Calculated properties

## NaAcTe2, thin film exposing the (11-20) face, ~9 Å thick ({110} of the parent cubic lattice)
hybrid DFT (HSE06) results
VBM depth below vacuum: 4.89 eV

## KAs4O6Br (space group #191), point defect Cd_As, 1/12 substitution
SevenNet-l3i5 (machine-learned potential) results
substitution energy: 1.50 eV

## FeB (space group #63), point defect Co_Fe, 1/12 substitution
DFT (r2SCAN) results
near-Fermi-level density of states (DOS, window half-width ≈ 0.4 eV): 0.485 states/eV per atom
spin polarization around the Fermi energy: -48.34 %
total magnetization of the cell: 21.91 Bohr magnetons
largest local magnetic moment (spin contribution): 2.131 Bohr magnetons

## hcp Co, point defect Ga_Co, 1/36 substitution
DFT-PBEsol results
near-Fermi-level density of states (DOS, window half-width ≈ 0.4 eV): 0.997 states/eV per atom
spin polarization around the Fermi energy: -44.20 %
largest local magnetic moment (spin contribution): 1.657 Bohr magnetons

## Fe2Co5Si (space group #55)
r2SCAN+rVV10 results
calculated bandgap: 0.00 eV

## MnIn (space group #123)
DFT (r2SCAN) results
remark: doubtful
volume: 18.6 Å³/atom

## Y2TaPd9 (space group #123), neutral point defect V_Pd (site 4 of 4), supercell of 24 atoms
DFT (r2SCAN) results
mean radial shift ⟨Δr⟩ of the defect's first neighbours (negative if inward): -0.040 Å
maximum host-atom displacement: 0.146 Å

## Sc6RuBi2 (space group P-62m), neutral Sc vacancy (12-fold site), 27-atom cell
hybrid DFT (HSE06) results
near-Fermi-level density of states (DOS, window half-width ≈ 0.4 eV): 0.606 states/eV per atom